Calculated properties

Compound	Symmetry	Method	⟨dNN⟩ (Ru site, 12-fold coordination) [Å]
Pt3AgRu4	P2/m	PBEsol	2.702